Computed values

MgO6TeV (P-31c) by DFT (r2SCAN) -> absolute value of the spin moment μ_S at the V site (SOC included) 0.78 μ_B, net spin magnetic moment including spin–orbit interaction 1.00 μB per formula unit
Sc9Sn3C2 (P-3m1) by DFT (r2SCAN) -> ΔE_f -0.76 eV atom⁻¹
Ba3O9ReTm2 (P-3m1) by DFT (r2SCAN) -> electronic density of states at the Fermi level N(E_F) 0.13 per eV per atom
Br6SnTl2Zn (R-3) by r²SCAN+rVV10 -> principal EFG component V_zz at the Tl site 5.76 ×10²¹ V/m², thallium electric field gradient (EFG) asymmetry parameter 0.00, principal EFG component V_zz at the Zn site 0.23 ×10²¹ V/m², zinc electric field gradient (EFG) asymmetry parameter 0.00, magnitude of the Zn quadrupole coupling constant 0.689 MHz, max. NQR freq. (Zn) 0.207 MHz
Cs4O12Pa3U (Im-3m) by DFT (r2SCAN) -> U local moment 0.93 μ_B
Sc2HfGa (P4/mmm) by DFT (r2SCAN) -> ΔE_f -0.31 eV atom⁻¹
AgCaPdY (F-43m) by DFT (r2SCAN) -> reflectance at a wavelength of 450 nm 33 %, reflectance at a wavelength of 550 nm 55 %, reflectance at a wavelength of 633 nm 62 %, reflectance at a wavelength of 650 nm 63 %
Cu5Li2O14Si4 (P-1) by DFT (r2SCAN) -> conduction-band effective mass 25.00 m₀
GaMn4N2Zn (P-6m2) by DFT (r2SCAN) -> elastic constant C11 167 GPa, elastic constant C12 40.2 GPa, elastic constant C13 39.4 GPa, elastic constant C33 195 GPa, elastic constant C44 73.8 GPa
AgAsOS (P2_1) by DFT (r2SCAN) -> mean atomic volume 20.7 A^3/atom
AuLa6Sn2 (P-62m) by DFT (r2SCAN) -> La 5d PDOS at E_F (states/eV/La atom) 0.77, La 4f PDOS at E_F (states/eV/La atom) 0.086, Au 5d PDOS at E_F (states/eV/Au atom) 0.052, Sn 5s PDOS at E_F (states/eV/Sn atom) 0.020, Sn 5p PDOS at E_F (states/eV/Sn atom) 0.29
Cl8HgI2 (C2/c) by r²SCAN+rVV10 -> average QTAIM atomic volume of Hg 20.7 Å^3, average QTAIM atomic volume of I 26.2 Å^3, average QTAIM atomic volume of Cl 30.9 Å^3